Calculated properties

NbW3S8 in Pm; LDA (remark: doubtful: it includes the strain energy of another functional's geometry); energy of formation -0.91 eV per atom
BaAg2SnS4 in I222, (010) surface, slab thickness = 3.6 Å; HSEsol; electron affinity 3.51 eV
BiSbSeTe2, neutral Te monovacancy (V_Te) (next to 2 Bi and 1 Sb) in a sheet, 20-site supercell; LDA (remark: doubtful); electron affinity 4.54 eV
GdYBr6 in C2, 2D sheet, 2 monolayers; PBE+D3(BJ); net moment 0.88 μB per atom